DFT results

* OH-covered Co(0001), slab area 0.85 × 10⁻¹⁴ cm² per cell: rev-vdW-DF2 work function (1.2 per nm²) 4.67 eV, mean Bader charge per adsorbate (1.2 per nm²) -0.57 e, work function (4.7 per nm²) 3.30 eV, mean Bader charge per adsorbate (4.7 per nm²) -0.60 e, work function (7.1 per nm²) 3.27 eV, mean Bader charge per adsorbate (7.1 per nm²) -0.59 e
* NiAl [Pm-3m], free-standing 0.42 nm diameter [111] nanowire, 6 atoms per repeat, as Al3Ni3: RPBE on rescaled r2SCAN geometries (remark: this method missed its lab check on elements' work functions) work function 4.07 eV